Simulation summary

## Zn$_{4}$Au$_{4}$Zr$_{3}$ [Immm]
r²SCAN results
interband ε2 (0.5 eV): 83
interband ε2 (0.75 eV): 53
interband ε2 (1 eV): 38
interband ε2 (1.25 eV): 25
interband ε2 (1.5 eV): 24
interband ε2 (2 eV): 20

## Sn$_{3}$Cs$_{4}$Br$_{10}$ [I4/mmm]
r2SCAN+rVV10 results
nearest neighbours (Sn–Br): 2.88 Å
nearest neighbours (Cs–Br): 3.55 Å

## Co$_{12}$YB$_{6}$ [R-3m]
r²SCAN results
electrons per atom (filled shells, Y 4d): 2.0
band centre from the Fermi level (filled shells, Y 4d): -2.96 eV
electrons per atom (filled shells, Co 3d): 7.8
band centre from the Fermi level (filled shells, Co 3d): -2.33 eV
electrons per atom (filled shells, B 2p): 2.7
band centre from the Fermi level (filled shells, B 2p): -4.43 eV

## Pt$_{3}$BaGeSb [Cmcm]
r²SCAN results
mean Bader charge (Ba): 1.46 e
mean Bader charge (Pt): -0.87 e
mean Bader charge (Ge): 0.61 e
mean Bader charge (Sb): 0.54 e

## KTlCuBr6 [P1]
r2SCAN+rVV10 results
nearest neighbours (Cu–Br): 2.44 Å
nearest neighbours (Tl–Br): 2.64 Å
nearest neighbours (K–Br): 3.21 Å

## Sc3PdPt2 [P4/mmm]
r²SCAN results
width of hyperbolic range: 0.00 eV
mean interband ε2 from 800 to 2500 nm: 9.2

## Ac2NBr3 [Ibam]
r²SCAN results
r2SCAN gap without the coupling: 3.61 eV

## YB$_{5}$O$_{9}$ [P2$_{1}$/c]
r²SCAN results
energy above hull: 0.0 meV/atom
cohesive energy: 6.87 eV/atom
density: 3.44 g/cm³

## GaIn$_{4}$CoY [P4/mmm]
r²SCAN results
states at the Fermi level: 0.35 per eV per atom

## UAcPb$_{2}$S$_{6}$ [R3]
r2SCAN+rVV10 shifted to the HSE06 gap results
refractive index at 589 nm (across c): 3.03
refractive index at 589 nm (along c): 2.88

## YBi3S6 [P21/m]
r2SCAN+rVV10 results
gap slope with pressure: -11.2 meV/GPa
theoretical gap slope with log volume: 0.52 eV
hydrostatic bulk modulus: 46.3 GPa

## PuBa$_{2}$CsO$_{5}$ [Immm]
r2SCAN+U results
theoretical least direct gap: 2.04 eV
theoretical band gap with spin-orbit coupling: 1.87 eV